{"compound": "D019 Co3W", "space_group": "P63/mmc", "system": "gallium substituting for cobalt, dopant: Ga, 5.56%", "method": "PBEsol+DMFT", "long-time d-shell moment in the paramagnet (maximum over sites) [μ_B]": 0.214, "largest instantaneous d-shell magnetic moment [μ_B]": 1.459}